Calculated properties

Calculations on a 180° domain wall of (010) orientation in HfO₂ in its polar orthorhombic Pca2_1 structure (Pbca-like wall (tetragonal pattern reversed, polar layers in register), -2% biaxial strain across the polar axis) with LDA on r2SCAN+rVV10 geometries (remark: not checked against measurements) yield a wall energy of -74.7 mJ/m² and a coherent domain-wall motion barrier per step, with O kept in its cation tetrahedron of 482.9 mJ/m².
With CCSD(T)//ωB97X-D3(BJ), we obtain for the dissociative attachment of a free electron to AlOBr (gas phase, products AlBr⁻ and O) (remark: not checked against measurements) an Eth (thermochemical, 0 K) of 4.10 eV.
Calculations on a Zn atom (bonded to 4 O; 3.69 Å from the defect) at an O vacancy holding one H (charge +1; as H on metal; the missing O was bonded to 2 Ga and 2 Zn; nearest metals Zn at 1.6 Å, Zn at 1.9 Å, Ga at 3.1 Å, Zn at 3.1 Å and Ga at 3.2 Å) in non-crystalline Ga-Zn oxide of metal composition Ga:Zn = 1:1 with HSE06 on r2SCAN geometries (remark: such values missed their lab check; a learned potential made the glass; includes a lasting rearrangement of the glass) yield a ⁶⁷Zn NMR quadrupolar coupling parameter C_Q of -16.6 MHz.
Calculations on the reaction Br(g) → Br(surface) on Au(100) surface carrying 11.9 adsorbed bromine atoms per nm², with no termination before adsorption (1.34 nm^2 surface supercell) with RPBE//r2SCAN+rVV10 (remark: r2SCAN+rVV10 missed its lab check; a rebuilt layer, which a real surface needn't reach) yield an integral reaction energy at this coverage, averaged from zero coverage of -1.49 eV.
Calculations on MoCl5 adsorbed on a full inhibitor layer of ethanol (bound by EtOH → C2H5O* + ½ H2; 4.7 per nm²) on bare (111) face of copper (1.48 nm² supercell, gas pressure 10 Pa) with transition-state theory on rev-vdW-DF2//r2SCAN+rVV10 (remark: not checked against measurements; the inhibitors move aside, over an unknown barrier; with estimated vibrations) yield a log10 of the fractional coverage of physisorbed or chemisorbed intact molecules in equilibrium with the gas at 400 °C, not counting reactions of 0.0.
Calculations on an added oxygen atom in amorphous Ti₄₂Si₈N₅₀ (in one cell, at the highest saddle of the easiest endless path, with nearby atoms Ti 1.88, Ti 2.02, Si 2.25 Å away, without zero-point energy) with PBEsol on rescaled r2SCAN geometries (remark: not checked against measurements; for H in metallic glasses such barriers are mostly above the measured ones; a learned potential made the glass) yield an energy barrier to permeation per permeating atom measured from gas-phase O₂ (S = 1) of -1.91 eV and an Ea,diff of 2.65 eV.
Calculations on the PtF₅ + F⁻ channel of DEA to gaseous PtF₆ with B2GP-PLYP-D3(BJ)//ωB97X-D3(BJ) (remark: not checked against measurements) yield an Eth (thermochemical, 0 K) of -1.13 eV.
With r2SCAN on r2SCAN+rVV10 geometries, we obtain for a Cl atom (bonded to Mo, and to Ti of the surface; one of 2 alike) of intact adsorbed MoO2Cl2 on clean TiN(100) (surface concentration Γ = 0.86 nm⁻²) an atoms-in-molecules (AIM) charge on Cl in the ground state of -0.67 e, a Bader charge on Cl in the core-hole state, including the charge of the hole of -0.04 e and an adsorbate Bader electron gain in the core-hole state (overstates charge transfer) of 0.61.
With dielectric-dependent r2SCAN hybrid on r2SCAN geometries, we obtain for tin replacing silicon at the carbon-core 90° Shockley partial basal dislocation in SiC in No. 186 (4H polytype, Burgers vector 1/3⟨1-100⟩, line along ⟨11-20⟩, glide plane (0001), core structure: glide set, with the double-period reconstruction, one defect per 12.3 Å of line) (remark: the same calculation in r2SCAN missed its lab check in Si) an Eb to the dislocation (q = 0, Eb > 0 attractive) of 1.00 eV.
With BEEF-vdW on rescaled rev-vdW-DF2 geometries, we obtain for F in place of one Si atom 4.2 Å below the Si-terminated TaSi2(10-12) surface (remark: the same calculation in rev-vdW-DF2 missed its lab check on pure metals) a ΔE for host + HF(g) → host with F replacing one Si + ½ H₂(g) + Si(s) of 3.18 eV.
Calculations on NH₃ adsorbed on low-cristobalite SiO₂(101) with a surface F density of 4.9 nm⁻² (molecular adsorbate, areal density 0.61 nm⁻²) with r2SCAN+rVV10 yield a substrate deformation energy E_def,sub of 0.04 eV, a deformation energy of the adsorbate of 0.00 eV, an interaction energy between the deformed adsorbate and the deformed surface of -0.38 eV, a dispersion component of the adsorption energy from the nonlocal correlation functional of -0.10 eV, a zero-point energy change upon adsorption (ΔZPE) of 0.05 eV and a maximum adsorbate vibrational wavenumber (harmonic approximation) of 3574 cm^-1.
With TASK, we obtain for a near-interface C dangling bond with three Si neighbours in SiO₂ on the polar 4H-SiC surfaces (4H-SiC(000-1) C-face/SiO₂, interface no. 2, 0.9 Å on the semiconductor side) (remark: one site in one model; the same calculation in HSE06 failed its lab check) an E(0/-1) − EV in terms of the 4H-SiC valence band edge of 1.44 eV.
With HSE06 on r2SCAN geometries, we obtain for a Zn atom (bonded to 4 O; 2.83 Å from the defect) at interstitial H (charge -1; as H on metal; nearest metals Zn at 1.5 Å, In at 2.2 Å, Zn at 2.5 Å, In at 2.6 Å and Zn at 2.8 Å) in amorphous In-Zn oxide (In:Zn = 1:2) (remark: such values missed their lab check; a learned potential made the glass; usually not the lowest form at this charge; includes a lasting rearrangement of the glass) a ⁶⁷Zn NMR quadrupolar coupling parameter C_Q of 19.2 MHz.
Calculations on a Cr_B center in zinc-blende BP in No. 216 (neutral defect with 3 unpaired electrons) with PBEsol (partly with r2SCAN force constants) + T-matrix and Boltzmann transport (remark: the same calculation in r2SCAN missed its lab check; leaves out scattering by the defect's spin or reorientation; rough, as it's largely extrapolated to long waves; rough, as its electronic state depends on the k-points; sensitive to a small gap between the defect's levels) yield a lattice thermal conductivity κL (300 K, 1e21 defects/cm³) of 19.2 W m⁻¹ K⁻¹.
With TASK, we obtain for a Si dangling bond (backed by two O and one Si) near the interface of SiO2 on Si(111) (1.4 Å into the amorphous SiO2 from interface 1) (remark: one site in one model; the same calculation in HSE06 missed its lab check) a (+1/0) charge transition level above the Si VBM of 0.33 eV.
With LAK on r2SCAN geometries, we obtain for an O atom (of a hydroxyl; neighbours In at 2.12 Å (which has 6 O), In at 2.31 Å (6 O); H at 0.988 Å; 0.99 Å from the defect) at interstitial H (charge -1; as a hydroxyl; nearest metals In at 2.6 Å, In at 2.6 Å, In at 2.8 Å, In at 2.9 Å and In at 3.0 Å) in amorphous In2O3 (remark: such values missed their lab check; a learned potential made the glass; it may ionize in a larger cell; metals trap two of the electrons, and in HSE06 such forms are almost never as stable as charge +1; includes a lasting rearrangement of the glass) a ¹⁷O QCC (C_Q) of -4.18 MHz and a η (EFG) of 0.62.
Calculations on the reaction O-H* + MoO2Cl2 → O-MoO2Cl* + HCl at a full inhibitor layer of HCOOH (bound by HCOOH + OH* → CHO2* + H2O; 4.5 per nm²) on amorphous Al₂O₃ surface bearing 7.2 OH groups per nm² (1.11 nm² supercell, gas pressure 10 Pa) with transition-state theory on r2SCAN+rVV10 (remark: not checked against measurements; an unconfirmed saddle; one patch of a glass that a learned potential made; the slab has a lower form; with estimated vibrations) yield a log10 of net reaction events per site per second at 250 °C, disregarding competing reactions of -7.1, a log10 of net reaction events per site per second at 400 °C, disregarding competing reactions of -5.7 and a log10 of net reaction events per site per second at 550 °C, disregarding competing reactions of -4.8.
With harmonic transition-state theory on RPBE//rev-vdW-DF2, we obtain for the reaction Mo(CH2CHCHCH2)* → Mo(CH2CHCCH2)* + H* on Mo(110) a log₁₀ of the forward rate constant kf (s⁻¹) at 200 °C of 5.5, a log₁₀ of the forward rate constant kf (s⁻¹) at 300 °C of 7.0 and a log₁₀ of the forward rate constant kf (s⁻¹) at 400 °C of 8.0.
Calculations on the reaction Ti* + HfCl4(g) → [1 Hf in Ti's place]* + TiCl4(g) at a top Ti atom (originally bonded to 5 O) on clean rutile TiO₂(110) surface (1.15 nm^2 surface supercell) with ωB97M-V//r2SCAN+rVV10 (remark: not checked against measurements; sensitive to the slab's thickness) yield a conversion reaction energy of 0.03 eV.
Calculations on the elementary step Co(CH₂CHCH₂)* + H* → Co* + CH₃CHCH₂* on CoSi₂(111) with Si termination with harmonic transition-state theory on rev-vdW-DF2 (remark: this method missed its lab check on barriers; the saddle is only one stage's, and another may be higher; DFT didn't follow the whole path) yield a log10 of the forward rate constant in site⁻¹ s⁻¹ at 200 °C and unit coverages of -2.0, a log10 of the forward rate constant in site⁻¹ s⁻¹ at 300 °C and unit coverages of 0.4, a log10 of the forward rate constant in site⁻¹ s⁻¹ at 400 °C and unit coverages of 2.2 and a log10 of the reverse rate constant in s⁻¹ at 300 °C, per site at unit coverages of 7.1.
Calculations on CH₃Cl adsorbate on PtSi(011) with Si termination, indexed with axes b < a < c with detailed balance with unit sticking on optB88-vdW//rev-vdW-DF2 (remark: the same calculation in rev-vdW-DF2 missed its lab check on binding energies) yield a log10(kd/s⁻¹) for desorption at 200 °C of 11.3, a log10(kd/s⁻¹) for desorption at 300 °C of 11.8 and a log10(kd/s⁻¹) for desorption at 400 °C of 12.1.
With LAK on r2SCAN geometries, we obtain for an O atom (bonded to 1 In, 1 Ga and 1 Zn; 1.90 Å from the defect) at interstitial H (charge -1; as a hydroxyl; nearest metals Zn at 2.4 Å, Zn at 2.5 Å, Zn at 2.6 Å, In at 3.1 Å and Ga at 3.3 Å) in reduced-density amorphous InGaZnO₄ (ρ = 5.24 g cm⁻³) (remark: such values missed their lab check; a learned potential made the glass; metals trap two of the electrons, and in HSE06 such forms are almost never as stable as charge +1; includes a lasting rearrangement of the glass) a ¹⁷O QCC (C_Q) of -3.40 MHz.
With transition-state theory on PBEsol, we obtain for isolated Cu_ad on Ru(0001) with a 1/4 ML N adlayer (remark: not checked against measurements; the added element's arrangement is assumed; only a scale, as the barrier is under 3 kT) a hopping rate per path in the easiest direction at 400 °C of 1.5e+11 s⁻¹.
Calculations on gaseous SnMe3F⁺ (doublet, cation of: fluorotrimethyltin) with ωB97X-D3(BJ) yield a ZPE of 2.946 eV.
With ωB97M(2) with measured sublimation enthalpies and rev-vdW-DF2's formation energy of the solid, we obtain for the reaction ScCp2Cl(g) + 2 [AlI3]2(g) + 7 H2(g) → Al3Sc(s) + AlCl(g) + 2 CpH(g) + 12 HI(g) (remark: the same calculation in ωB97M-V missed its lab check) a ΔH(298 K) of reaction of 16.61 eV.
With PBEsol on r2SCAN geometries, we obtain for Mo dissolved interstitially in a-Si:H with 10% H (charge state q = 0, lowest-energy site per supercell, averaged over supercells) (remark: not checked against measurements; a learned potential made the glass; the glass settled further in some cells; this method may prefer other sites) a solution energy relative to bulk Mo of 0.39 eV and a solution energy referenced to the isolated Mo atom of -6.73 eV.
With ωB97X-D3(BJ), we obtain for a ligand-exchange intermediate for TiBr₄(g) + BCl₃(g) → TiBr₃Cl(g) + BBrCl₂(g) (spin multiplicity 1, containing both the breaking and the forming bonds) a separation of the boron and bromine atoms between which the reaction forms a bond of 2.12 angstrom and a Mayer bond order of the new B–Br bond made by the reaction of 0.79.
Calculations on gaseous SnHEt (name: ethylhydridotin) with ωB97X-D3(BJ) yield a ZPE of 1.896 eV.
Calculations on Cu on Ge's site in diamond-cubic Ge in Fd-3m (net spin 1 μB at charge 0 and 2 μB at charge -1) with r2SCAN (remark: the spin is unsure; depends on the cell's size; this method missed its lab check) yield an ε(0/-) − Ev of 0.10 eV and an Ec − ε(0/-) of 0.34 eV. Measurements on Ge (Fd-3m) find a defect level above the valence band of 0.4 eV (for Cu, acceptor) and a defect level below the conduction band of 0.26 eV (for Cu, acceptor).
Calculations on Si–O bond cleavage in the silicon oxynitride cluster model SiF₃-OSi(NH₂)₃ by F⁻ in aqueous solution (3 additional explicit water molecules, 1 M etchant, associative mechanism) with r2SCAN-D4/SMD//B3LYP-D4 (remark: this method missed its lab check; the change with temperature is unreliable) yield a log10 of the reaction rate per bond in 1/s from the Eyring equation at 80 °C with 1 M etchant of 6.3.
With ωB97M-V//ωB97X-D3(BJ), we obtain for the gas-phase dissociation Rh(hfac)(CO)2⁺ → Rh(CO)2 + hfac⁺ (rearranged) (hfac: hexafluoroacetylacetonato) (remark: not checked against measurements) a reaction energy for dissociation at 0 K of 5.67 eV.
Calculations on the reaction Mo(CO)6 → Mo(CO)5* + CO* at a full inhibitor layer of trichloro(propyl)silane (bound by Si(nPr)Cl3 → SiC3H7* + 3 Cl*; 1.3 per nm²), less one molecule per cell, on bare (110) face of tungsten (1.48 nm² supercell, gas pressure 10 Pa) with transition-state theory on r2SCAN+rVV10 (remark: not checked against measurements; from a constrained structure, not a true saddle; with estimated vibrations) yield a log10 of net reaction events per site per second at 150 °C, disregarding competing reactions of 4.2, a log10 of net reaction events per site per second at 250 °C, disregarding competing reactions of 4.1 and a log10 of net reaction events per site per second at 350 °C, disregarding competing reactions of 3.8.